| formula | system | method | remark | result |
|---|---|---|---|---|
| RhCl2···HCl product complex formed by gas-phase abstraction from RhCl3 by atomic hydrogen | doublet | ωB97X-D3(BJ) | - | rhodium–chlorine distance for the bond that the reaction cleaves 2.46 Å; Rh-Cl Mayer bond order (bond broken by the reaction) 0.43; d(H–Cl) for the bond formed by the reaction 1.31 Å; H–Cl Mayer BO (bond made in the reaction) 0.87 |
| reaction Ti(N(CH3)2)3* → Ti(N(CH3)2)2* + N(CH3)2* on N/Ti-terminated TiN(100) | - | r2SCAN+rVV10//rev-vdW-DF2 | this method puts whole depositions too far uphill | ΔrE for separately adsorbed species 0.65 eV |